Simulation summary

Q: What does DFT (r2SCAN) give for Li5AmO5 (space group C2/m)?
A: The Am-site μ_spin magnitude (incl. SOC) is 3.67 Bohr magnetons.

Task: estimate the DFT (r2SCAN) result for CaCuW2O8 (space group P-1).
Answer: m*_h (20° off [1−10]) 0.92 mₑ and hole band mass in a direction inclined at 6° to [100] 3.5 mₑ

Task: estimate the hybrid DFT (HSE06) result for Ra2SrSe3 (space group P-3m1).
Answer: calculated band gap 3.0 eV

Task: estimate the r2SCAN+rVV10 result for CsHoS2 (space group R-3m).
Answer: shear modulus of elasticity 29.9 GPa, Young modulus 74.5 GPa, Poisson ratio 0.25, density ρ 5.33 g cm⁻³, bulk modulus under hydrostatic loading 48.9 GPa and universal elastic anisotropy index 0.64